## TiTaN2 (R3m)
r2SCAN results
theoretical bandgap energy: 0.0 eV

## Li16Zn8Ge8O31(O2) (P1)
HSE06 results
theoretical bandgap energy: 4.2 eV

## CsCuHfS3 (Cmcm)
r2SCAN results
bulk modulus B_0: 45 GPa

## NaSn2F9 (P-3c1)
r2SCAN results
hole self-trapping energy: 1.86 eV
depth of the hole polaron level: 4.68 eV

## Cd2V2O7 (I4_1md)
r2SCAN+U results
net magnetization: 0.0 μ_B/atom

## Dy3Ni3Cu (Cmcm), (001) slab, no spin
r2SCAN results
surface energy γ: 1.4 J/m²

## Y7Th2C3N3F6 (Cm)
r2SCAN results
shear modulus of elasticity: 78 GPa
E-modulus: 195 GPa

## Co3Ni3GeP2 (P-62m), (20-21) slab, no spin
LDA results
work function φ: 5.2 eV

## ScPt2In2 (Pmmn), (113) slab
r2SCAN results
surface energy γ: 1.2 J/m²

## CdIr2Se4 (Fd-3m), (210) slab
r2SCAN results
remark: may be polar
surface energy γ: 1.0 J/m²

## ZnGa2SnN4 (Pc)
r2SCAN results
bulk modulus B_0: 174 GPa

## LaRu2ZnP (P4/nmm), (001) slab, slab: large
RPBE results
ΔE_N (RPBE): -0.45 eV

## Hf32C31 (Pm-3m)
r2SCAN results
formation energy: -1.1 eV atom⁻¹

## K2TaNbO6 (Pm)
r2SCAN results
theoretical direct band gap: 2.65 eV

## TiPt6Zn (P4/mmm), (113) surface
r2SCAN results
surface energy γ: 2.0 J/m²

## ZnMo2O4 (C2/c)
r2SCAN+U results
density: 6.27 g/cm³